crystal  system  theory  remark  intensity-weighted band center in the harmonic approximation [1/cm]  anharmonic wavenumber ν̃_anh (Morse approximation) [1/cm]  ν̃_harm with H replaced by ²H [1/cm]
otherwise H-passivated (110) surface of Si  band of the Sb-H stretch of SbH2 bonded to Si (2 modes per cell) at the reacting site after the step SbH3(g) → SbH2* + H* (at two bonded surface atoms (bare Si and bare Si)), 1.3 nm² cell  r2SCAN+rVV10  the product may have lower forms  1925  1853  1367